Computed values

In3AlGa2P6 (P31m) by PET-OMAD-S (machine-learned potential) => lowest optical phonon at the zone centre (negative if imaginary) 59.08 cm⁻¹
O<sub>9</sub>Pb<sub>3</sub>SiTi<sub>2</sub> (P4/mmm) by MACE-MPA-0 (machine-learned potential) => lowest optical phonon at the zone centre (negative if imaginary) -332.2 cm⁻¹